Computed values

| Compound | Space group | System | experimental value | Method | Computed widest gap near the Fermi level [eV] | Computed gap between filled and empty levels [eV] |
|---|---|---|---|---|---|---|
| SbGaS2Te | Cc | Se substituting for Te, 1 in 6 | - | HSE06 hybrid DFT | 1.774 | 1.774 |
| Tl2CO3 | C2/m | neutral O interstitial, 36-atom cell | - | mTASK | 2.933 | 2.933 |
| TiS3 | P2_1/m, monoclinic | strontium on the titanium site, 1 in 8 | undoped TiS3 (P21/m): band gap = 1.3 eV | HSE06+D3(BJ) | 0.858 | 0.858 |
| Ca2HgBr6 | C2/m, monoclinic | neutral mercury on the calcium site, 27-atom cell | - | DFT-LDA | 1.704 | 1.704 |